DFT results

[LC-ωPBE-D3(BJ)/SMD//B3LYP-D4 with no outer waters] aqueous conversion of [Zn(C3H4N2)(OH)(H2O)3]⁺ (trigonal bipyramidal, singlet, ligand bound by 1 ring N, protonated at ring N) to [Zn(C3H3N2)(H2O)5]⁺ (octahedral, singlet, ligand bound by 1 ring N), balanced by liquid water; ligand, in any protonation state: imidazole (remark: not checked against measurements): standard Gibbs energy change at 25 °C = 31.0 kJ/mol
[r²SCAN+rVV10] Te adatom on free-standing monolayer 2H-MoTe2 (remark: not checked against measurements): formation energy when neutral (from solid Te) = 1.15 eV, formation energy when neutral (Mo-rich) = 1.48 eV, formation energy when neutral (Te-rich) = 1.15 eV
[DD-PBE0 on r²SCAN+rVV10 geometries] rutile TiO2, (110) film strained 50% of the way to the lattice of RhO2, space group Ima2 (remark: not checked against measurements): calculated band gap = 3.0 eV
[r2SCAN] amorphous InGaZnO4 (cooled at 270 K/ps), In atom (neighbours O at 2.11, 2.19, 2.21, 2.23 and 2.41 Å; H at 1.76 Å; nearest metal Ga at 3.01 Å; 1.76 Å from the defect) at interstitial H (charge -1; as H on metal; nearest metals In at 1.8 Å, In at 2.8 Å, Zn at 3.1 Å, Ga at 3.1 Å and Zn at 3.3 Å) (remark: not checked against measurements; a learned potential made the glass; usually not the lowest form at this charge; without the cell's charged background, about 0.2 eV higher per unit of positive charge; with the core hole its sign may differ): initial-state In 1s binding-energy shift (relative to its element's mean in the defect-free film) = -0.59 eV, initial-state In 1s binding-energy shift (relative to the same atom without the defect) = -0.48 eV
[rev-vdW-DF2//r²SCAN+rVV10] initially unpassivated, dimerized germanium (100) in the buckled p(2×2) structure, after adsorbing 9.4 bromine atoms per nm², lateral cell area of 1.28 nm² (remark: a rebuilt layer, which a real surface needn't reach; r2SCAN+rVV10 missed its lab check on level shifts): shift of the vacuum level from the unmodified surface (against the potential deep in the slab) = 1.24 eV
[r²SCAN on r²SCAN+rVV10 geometries] F-terminated Si(100)-(2×1) (one F per dimer atom), surface Si atom (bonded to 2 Si, and to C and Ga of the adsorbate; 1.2 Å below the adsorbate-free surface's top heavy atom) beside reacted GaMe3 (split into C2H6Ga (on Si) and CH3 (on Si)), θ = 0.85 nm⁻² (remark: other products may be lower): Bader charge of Si (ground state) = 0.77 e, Bader charge of Si (with the core hole, counting its charge) = -0.56 e
[HSE06-D3(BJ) on r²SCAN+rVV10 geometries] a 5-layer stack of BN in Ab Bc Ab Ca Ab stacking, sites lettered from the bottom, anions in capitals (remark: not checked against measurements): electrostatic potential step (vacuum above minus below) = -8.8 mV, out-of-plane 2D polarization (positive upward) = -0.078 pC/m
[RPBE//r²SCAN+rVV10] bare Ir(111) surface, reaction Cl* + AlMe2* → AlMe2Cl (ligand's removal by a reducing agent's fragment; following AlMe2Cl → AlMe2* + Cl*; the grafted Al is bonded to three Ir of the surface), 1.02 nm² slab cell (remark: not checked against measurements): reaction energy (to the separated products) = 0.43 eV, reaction energy (to the adsorbed products, before desorption) = -0.25 eV, desorption energy of the gaseous product = 0.68 eV
[r²SCAN+rVV10] AlN with an amorphous structure, reaction Al-N + H2 → Al-H + H-N of one molecule with one Al-N bond, for one 1.9 Å bond chosen as representative, with 4 N around the Al under attack and 4 Al around the leaving N, at 112°, 116° and 121° to the bond (remark: a learned potential made the glass): calculated gap of the cell at Γ (before the molecule comes) = 2.92 eV, calculated gap of the cell at Γ (with the molecule beside it, before it reacts) = 3.07 eV
[HSE06] monoclinic HfO2, Hg substitutional on Hf, M_tot = 1 μ_B at q = -3, M_tot = 0 μ_B at q = -4, metastable state at q = -3 (remark: one charge is never the lowest (negative U); it has rearranged away from the named sites; such values missed their lab check): relaxation energy (charge -3, from the geometry of charge -4) = 1.34 eV, Huang Rhys factor (charge -3, from the geometry of charge -4) = 81, effective phonon energy (charge -3, along the -3/-4 configuration coordinate) = 14 meV, relaxation energy (charge -4, from the geometry of charge -3) = 1.58 eV, Huang Rhys factor (charge -4, from the geometry of charge -3) = 76, effective phonon energy (charge -4, along the -3/-4 configuration coordinate) = 18 meV
[RPBE] LaSi2 (space group I41/amd), Si vacancy (remark: the same calculation in r2SCAN missed its lab check on diffusion in compounds): migration barrier (in the basal plane) = 0.42 eV, activation energy of diffusion, formation plus migration (in the basal plane, stoichiometric crystal at 300 °C) = 1.14 eV, migration barrier (along c) = 0.48 eV, activation energy of diffusion, formation plus migration (along c, stoichiometric crystal at 300 °C) = 1.20 eV
[rev-vdW-DF2] adsorbed Si2H6 on Si-terminated NbSi2(10-12) (remark: some starts fell apart, so it may be short-lived): shortest bond from adsorbate Si to surface Si = 2.67 Å, shortest bond from adsorbate Si to surface Nb = 2.69 Å, shortest bond from adsorbate H to surface Nb = 1.89 Å, longest Si-H bond length within the adsorbate = 1.77 Å, Si-Si bond length within the adsorbate = 2.38 Å